Calculated properties

EuScS2 (R-3m); r2SCAN; elongation of the equilibrium morphology 1.02; equilibrium morphology flatness 1; relative area of the most exposed facet family in the Wulff construction 100 %; surface energy weighted by Wulff facet area fractions 0.59 J m-2; formation energy at a particle size of 5 nm -2.147 eV per atom; ECS sphericity 0.81